Computed values

Within r2SCAN-D4//ωB97X-D3(BJ), the exchange reaction BCl2CH2CH3(g) + Zn(C2H5)2(g) → BCl(CH2CH3)2(g) + Zn(C2H5)Cl(g) (remark: not checked against measurements) is found to have an enthalpy of reaction at 298 K of -92.3 kJ/mol.
Ga2O3 (R-3c) (corundum-type structure, in tension along [0001], other stresses relaxed) was studied in r²SCAN, where its ρv² of the slowest elastic wave at 10% elongation equals 14.5 GPa.
Within transition-state theory on r2SCAN+rVV10, the reaction Al-O + HCl → Al-Cl + H-O of one molecule with one Al-O bond in amorphous Al2SiO5 (at one 1.75 Å bond picked as typical, with the attacked Al bonded to 4 O, and the leaving O to 1 Si and 2 Al at angles of 116° and 150° to the bond) (remark: not checked against measurements; a learned potential made the glass; the search is unsure in glasses with a metal; the attacked bond doesn't fully break; a higher saddle may lie on the way; no tunnelling or back reaction) is found to have a log10 of the first-order rate constant in s⁻¹ at 400 °C for a molecule adjacent to the bond of 9.3, a log10 of the number of reactions per bond per second at 400 °C when equilibrated with the gas at 1 bar of -26.4, a log10 of the first-order rate constant in s⁻¹ at 900 °C for a molecule adjacent to the bond of 11.0 and a log10 of the number of reactions per bond per second at 900 °C when equilibrated with the gas at 1 bar of -13.1.
Within optB88-vdW on rev-vdW-DF2 geometries, an ordered monolayer of the amine C4H11N (R-NH2 → RNH2*, R = butyl) on bare Au(111) (remark: this kind of calculation missed its lab check; without the herringbone reconstruction; at one density or more, not every molecule is bonded to the surface) is found to have a grafting density giving the lowest per-molecule energy (of 3.92, 4.58 and 5.49) of 3.92 molecules/nm².